transition-state theory on ωB97M-V//r²SCAN+rVV10 predicts that MoO2Cl2 adsorbed on a full inhibitor layer of (dimethylamino)trimethylsilane (bound by SiMe3(NMe2) + H* → SiC3H9* + C2H7N; 2.8 per nm²), less one molecule per cell, on OH-terminated amorphous SiO₂ (4.1 OH nm⁻²) (1.45 nm² cell) (remark: not checked against measurements; one patch of a glass that a learned potential made; the slab has a lower form; with estimated vibrations) has a log10 of the rate constant for non-dissociative desorption in s⁻¹ at 250 °C of 12.4.